RPBE gives hcp silver a density of states within about 0.2 eV of the Fermi level of 0.278 states/eV per atom and a mean Fermi velocity of 13.74 10⁵ m/s. LDA gives Si2CGe (I-42d) (+1.5% biaxial strain in the (100) plane) an energy relative to the unstrained cell of 5.254 meV/atom and a mean in-plane stress, positive in tension of 3.816 GPa.